Computed values

formula	space group	system	method	remark	result
molecular O2 interstitial defect in amorphous GaZnO (Ga/Zn = 1/5)	-	at a site beside a void where it rests at charge 0 as a triplet O2 molecule, with O bonded to Zn at 2.29 Å, and O bonded to Zn at 2.44 Å	DFT (r2SCAN)	a learned potential made the glass; not checked against measurements, and a related check on crystals missed; one site in one model	(0/-1) CTL below the CBM 0.59 eV
the gas-phase dissociative ionization e⁻ + TiHF → TiH + F⁺ + 2 e⁻	-	-	ωB97M-V//ωB97X-D3(BJ)	not checked against measurements	0 K thermochemical threshold energy 23.75 eV
indium phosphide	F-43m	compression ∥ [110], all other σ_ij = 0	DFT (r2SCAN)	on a k-mesh that may miss the band edges; past the first instability in r2SCAN	theoretical energy gap E_g when compressively strained by 21% 0.00 eV; theoretical energy gap E_g when compressively strained by 22% 0.00 eV
cleavage of the Zr–O bond by H2O2 (O–O bond retained) in water for the Zr(OH)2F-OZr(OH)3 cluster model of ZrO2	-	3 extra explicit H2O, [etchant] = 1 M, incoming ligand coordinates to the metal first	r2SCAN-D4/SMD//B3LYP-D4	this method missed its lab check; a lower path may exist; the metal has fewer neighbors than in many solids, so may react far more easily than its film; the metal may hold too few waters; ωB97M-V's barriers on metals are below measured ones; forms with a further bridge, which can be much lower, were left out	Gibbs energy of activation at 25 °C taken as the largest increase from the reactants or any preceding minimum on or off the reaction path 89.2 kJ/mol; log₁₀(k_TST/s⁻¹) per bond (25 °C, [etchant] = 1 M) -2.8
amorphous mixed oxide of indium, gallium and zinc in the atomic proportions 10:1:1	-	In atom (bonded to 5 O; 2.56 Å from the defect) at an O vacancy (charge +2; the missing O was bonded to 3 In; nearest metals In at 1.9 Å, In at 2.2 Å, In at 2.6 Å, In at 3.5 Å and In at 3.7 Å)	DFT (r2SCAN)	not checked against measurements; a learned potential made the glass; the structure isn't a minimum in HSE06; includes a lasting rearrangement of the glass; without the cell's charged background, about 0.2 eV higher per unit of positive charge; with the core hole its sign may differ	initial-state In 1s core-level binding energy shift relative to the In average in the defect-free film -0.08 eV; initial-state chemical shift of the In 1s XPS binding energy from the same atom's defect-free value 0.42 eV
F_Sc defect 0.2 Å beneath the Al/Sc-terminated (111) surface of Al3Sc	-	F displaced from the lattice site after relaxation	BEEF-vdW on rescaled rev-vdW-DF2 geometries	the same calculation in rev-vdW-DF2 missed its lab check on pure metals	F_Sc defect formation energy with chemical potentials fixed by gas-phase HF minus ½ H2 for F and the elemental solid for Sc 0.53 eV; segregation energy relative to the equivalent site 4.9 Å below the surface (negative if this site is favored) -1.95 eV
amorphous In-Ga oxide (In:Ga = 1:2)	-	Ga atom (bonded to 6 O at 1.92 to 2.14 Å), defect-free, quenched sample 1	HSE06 on r2SCAN geometries	such values missed their lab check; a learned potential made the glass	gallium-71 quadrupolar coupling C_Q -14.6 MHz
amorphous mixed oxide of indium, gallium and zinc in the atomic proportions 1:1:2	-	O atom (bonded to 1 Ga and 2 Zn; 3.05 Å from the defect) at an O vacancy (charge 0; the missing O was bonded to 1 In, 1 Ga and 1 Zn; nearest metals Ga at 1.4 Å, In at 1.8 Å, Zn at 2.4 Å, Zn at 3.2 Å and Zn at 3.3 Å)	DFT (r2SCAN)	such values missed their lab check; a learned potential made the glass	NQCC C_Q for ¹⁷O 4.66 MHz; η (EFG) 0.80
the gas-phase protolysis Ir(C2H4)2Cp + HCOOH → Ir(C2H4)2(HCOO) + CpH	-	-	r2SCAN-D4//ωB97X-D3(BJ)	the same calculation in ωB97M-V missed its lab check on activation energies; the saddle lies below the separated products	singlet TS enthalpy relative to isolated reactants (T = 298 K) 73.9 kJ/mol
2H-tungsten diselenide	-	point defect Fe_{i}	r2SCAN+rVV10	-	Bader charge on Fe for defect charge state q = +1 0.66 e; Bader charge on Fe for defect charge state q = 0 0.50 e; Bader charge on Fe for defect charge state q = -1 0.43 e
aqueous Ge-Sn oxidation by CH3CO3H (GeSn cluster model: GeF3-SnH3)	-	3 extra explicit H2O, [etchant] = 1 M, multistep oxidation pathway	r2SCAN-D4/SMD//B3LYP-D4	this method missed its lab check; no saddle was found, so a constrained structure stands in for it	Gibbs free energy of the first transition state (Sn-O bond formation) relative to the separated reactants at 25 °C 43.5 kJ/mol
clean Mo(110)	-	reaction [C4H10N]* + MoCl5 → Cl* + [C4H10N]MoCl4* at a full inhibitor layer of butylamine (bound by BuNH2 → C4H10N* + ½ H2; 5.9 per nm²), less one molecule per cell,, 1.54 nm² surface unit cell	r2SCAN+rVV10	not checked against measurements; the top may be a constrained point on the way into the layer	E_TS relative to the separated reactants -1.62 eV
O3 on Ir(211)	-	-	rev-vdW-DF2	this method missed its lab check; a stray imaginary mode, so a lower structure may lie near; some starts fell apart, so it may be short-lived	energy of adsorption (negative = exothermic) -3.58 eV; formation energy referenced to gas-phase H2O and H2 5.01 eV
single V adatom on D022-Al3V(101) with Al termination	-	most stable termination, unreconstructed	RPBE + transition-state theory with r2SCAN vibrations	the same calculation in r2SCAN missed its lab check on pure metals' adatoms; its lowest form is V on Al's site plus Al adatom; uses lower magnetic states in which it wasn't relaxed; this ideal face wouldn't be stable in equilibrium	lg D_defect (D in cm²/s, 300 °C, along [010]) -13.4; log10 of the surface diffusion coefficient for mass transport times layer thickness, δD_s in cm³/s, at 100 °C along [010] for the stoichiometric crystal -30.1; log10 of the surface diffusion coefficient for mass transport times layer thickness, δD_s in cm³/s, at 300 °C along [010] for the stoichiometric crystal -23.1; log10 of the surface diffusion coefficient for mass transport times layer thickness, δD_s in cm³/s, at 400 °C along [010] for the stoichiometric crystal -21.2
gaseous SiH2(NsBu2)	-	name: (di-sec-butylamido)dihydridosilicon	ωB97M-V//ωB97X-D3(BJ)	not checked against measurements	first vertical ionization energy 6.65 eV; adiabatic IP 5.85 eV; vertical electron affinity (VEA) 0.40 eV; electron affinity E(optimized neutral) − E(optimized anion) 1.25 eV; VDE (anion) 1.98 eV
CH3NCH2* → CH3NCH* + H* on the Si-terminated C54-TiSi2(111) surface	-	-	rev-vdW-DF2	this method missed its lab check	transition-state energy relative to the adsorbed reactant 0.89 eV; transition-state energy relative to the gas-phase reactant -0.88 eV
silicon-I	-	point defect Zr_{Si}, charge q = 0, with off-site relaxation of Zr, n_def = 1×10²⁰ cm⁻³	r2SCAN + T-matrix and Boltzmann transport	this method missed its lab check	κ_L reduction at 300 K 62 %; 300 K thermal resistivity rise due to defects 10 m K/kW
Sn4Cu4Y3	Immm	relaxed using the r2SCAN functional, a the shortest axis and c the longest	HSE06 + Boltzmann transport with a constant relaxation time	the same calculation in r2SCAN missed its lab check on Hall coefficients for a constant mean free path; so anisotropic that a polycrystal's value can lie far from the mean	weak-field ordinary Hall coefficient at 295 K with the magnetic field along the a axis 5.73 ×10⁻¹⁰ m³/C; ordinary Hall coefficient R_0 at 295 K in a weak field parallel to b (negative for electron-like carriers) 2.50 ×10⁻¹⁰ m³/C; normal Hall coefficient at 295 K in a weak magnetic field parallel to c (negative for n-type conduction) 12.9 ×10⁻¹⁰ m³/C; 295 K ordinary Hall coeff. (low field, avg. over directions, − for electrons, + for holes) 7.05 ×10⁻¹⁰ m³/C
amorphous In-Ga oxide (In:Ga = 3:1)	-	O atom (bonded to 3 In at 2.05 to 2.13 Å), defect-free, quenched sample 2	r2SCAN with semicore states	such values missed their lab check; a learned potential made the glass	NQCC C_Q for ¹⁷O 2.25 MHz
Zn-doped InAs (F-43m, 6.6×10²⁰ cm⁻³, 3.7% of In sites substituted)	-	neutral dopant repeated periodically, cell clamped at the dopant-free r2SCAN+rVV10 lattice, SO coupling ignored	TASK on r2SCAN geometries	not checked against measurements	E_V − E_F 0.205 eV; height of the conduction-band minimum (CBM) above the Fermi energy 0.881 eV
gaseous ZrCl(OEt)	-	name: chloro(ethoxo)zirconium	ωB97X-D3(BJ)	a ground state's spin is unsure	zero point energy (ZPE) 1.942 eV
a-BN (sp²)	-	reaction B-N + H2 → B-H + H-N of one molecule with one B-N bond, for one representative 1.45 Å B–N bond, attacked B coordinated by 3 N, leaving N by 3 B, at 116° and 130° to the breaking bond	transition-state theory on r2SCAN+rVV10	not checked against measurements; the glass is a bond-switching model; the attacked bond doesn't fully break; no tunnelling or back reaction	decadic logarithm of the kinetic prefactor in s⁻¹ with the zero-point vibrational term at 25 °C 12.8; decadic logarithm of the rate coefficient in s⁻¹ for a molecule in the site neighbouring the bond at 400 °C 7.6; log10 of the reaction rate per bond in s⁻¹ at 400 °C, in equilibrium with the gas at 1 bar -9.0; decadic logarithm of the kinetic prefactor in s⁻¹ with the zero-point vibrational term at 400 °C 12.6; decadic logarithm of the rate coefficient in s⁻¹ for a molecule in the site neighbouring the bond at 900 °C 9.6; log10 of the reaction rate per bond in s⁻¹ at 900 °C, in equilibrium with the gas at 1 bar -2.5
the aqueous cleavage of the Si-O bond of Si(OH)F2-OSiH3 (a cluster model of SiO2) by NH3	-	3 further explicit waters, etchant at 1 mol/L, associative path	ωB97M-V/C-PCM//B3LYP-D4	this method missed its lab check	Gibbs energy of activation at 25 °C taken as the largest increase from the reactants or any preceding minimum on or off the reaction path 83.8 kJ/mol; log₁₀(k_TST/s⁻¹) per bond (25 °C, [etchant] = 1 M) -1.9
PtLa	Cmcm	-	hybrid DFT (HSE06)	not checked against measurements	specific Sharvin conductance, (111) plane 0.697 ×10¹⁵ S/m²; orientation-averaged ballistic conductance per unit area 0.644 ×10¹⁵ S/m²
shorted parallel-plate capacitor made of (0001)-oriented WZ Al0.67Sc0.33N and (111)-oriented, titanium-terminated TiN electrodes	-	8 cation planes thick, ordered alloy with zigzag chains of the rarer cation, rock-salt TiN strained to fit the film, abrupt single-domain model, with 2/3 N added for each outermost cation at its top interface, polarized toward the top interface	PBEsol on r2SCAN+rVV10 geometries	not checked against measurements; the electrode is strained by up to 5.6%; includes any change in the interface's reconstruction	formation energy with respect to the stoichiometric interface and N2 at 0 K, without corrections -2.52 eV per N added
Ti(N(CH3)2)2(HCl)(NH)Cl adsorbed on N/Ti-terminated TiN(100)	-	-	r2SCAN+rVV10//rev-vdW-DF2	the same calculation in rev-vdW-DF2 missed its lab check	formation energy relative to Ti(s), CH4(g), NH3(g), HCl(g) and H2(g) -2.94 eV
yttrium hexaboride	Pm-3m	r2SCAN-relaxed structure	DFT (r2SCAN)	-	specific Sharvin conductance, (001) plane 0.510 ×10¹⁵ S/m²; specific Sharvin conductance, (110) plane 0.471 ×10¹⁵ S/m²; specific Sharvin conductance, (111) plane 0.479 ×10¹⁵ S/m²
polar Pca2₁ HfO2 with cation-site fractions of 12.5% Y and 12.5% Nb	-	unstressed, one Hf24Y4Nb4O64 SQS, uniform polarization inversion, SA-type oxygen displacement across the cation planes, Pbcm structure on the path	DFT (r2SCAN)	not checked against measurements	energy barrier for polarization reversal 152.5 meV per formula unit; energy of the switched state relative to the initial state, with the dopant sites unchanged 0.8 meV per formula unit; spontaneous polarization P_s (half the switched charge along c) 69.4 μC/cm2
Be + Ni system (two neutral atoms in free space)	-	lowest-energy electronic solution found, vs. two non-interacting atoms	scalar-relativistic ωB97M-V	not checked against measurements	E_int at R = 0.1 Å 8026.6 eV; E_int at R = 0.125 Å 5604.6 eV; E_int at R = 0.15 Å 4093.0 eV; E_int at R = 0.2 Å 2350.5 eV; E_int at R = 0.25 Å 1441.2 eV; E_int at R = 0.3 Å 933.7 eV
gaseous ScH2⁻	-	singlet, anion of: scandium dihydride	r2SCAN-D4//ωB97X-D3(BJ)	-	relative electronic energy of the triplet (singlet = 0) 0.13 eV
a-Al2O3 (7.2 OH/nm²)	-	Cl atom (bonded to Hf, and to Al of the surface) of intact adsorbed HfCl4, areal coverage of 0.90 per square nanometer	r2SCAN+rVV10	one small patch, and a learned potential made the glass; the surface is metastable, as it has a lower form; a bond of the surface opens	Cl–Hf bond length 2.59 Å; adsorbate–surface Cl–Al bond length 2.37 Å; height above the topmost non-hydrogen atom of the adsorbate-free surface 0.3 Å
aqueous cleavage of the Si-O bond of SiF3-OSi(CH3)3 (a cluster model of a silylated oxide or low-k film) by water (helped by H3PO4)	-	explicit solvation by 3 further H2O, 1 mol dm⁻³ etchant, by an associative mechanism	r2SCAN-D4/SMD//B3LYP-D4	this method missed its lab check; in ωB97M-V/SMD it lies below a neighboring minimum, so is no barrier from that side	Gibbs free energy of the second transition state (H transfer) relative to the separated reactants at 25 °C 15.1 kJ/mol